CsKC2 [Pnma] | r2SCAN | modulus of rigidity: 7.3 GPa | Young's modulus (Y): 19.5 GPa | Poisson's ratio: 0.34 | density: 2.99 g cm⁻³ | bulk modulus −V(∂P/∂V): 19.4 GPa | universal elastic anisotropy (A<sub>U</sub>): 0.22